Computed values

DFT-PBEsol gives rhombohedral Sc₃Ga₂Al₂N₇ [R3m] a cell volume per atom of 10 Å3/atom.
DFT (LDA) gives tetragonal FeRu₃ [I4/mmm] (remark: not the ground state; doubtful: it includes the strain energy of another functional's geometry) an E_f of 0.2 eV atom⁻¹.